compound, system, theory, remark, core-level Se 3d5/2 binding-energy shift (relative to Se bonded to 2 H in gaseous H2Se) [eV], initial-state part of the Se 3d5/2 shift (relative to Se bonded to 2 H in gaseous H2Se) [eV], final-state (screening) part of the Se 3d5/2 shift (relative to Se bonded to 2 H in gaseous H2Se) [eV]
"hydroxylated monoclinic ZrO2(-111), with 4.5 bridging OH per nm²", "Se atom (in HSe; bonded to H, and to Zr of the surface; accepting 2 H bonds from O) of reacted H2Se (split into HSe (on Zr) and H (on O)), coverage 0.75 per nm²", r2SCAN ΔSCF on r2SCAN+rVV10 geometries, not checked against measurements; other products may be lower, -3.63, -1.35, -2.28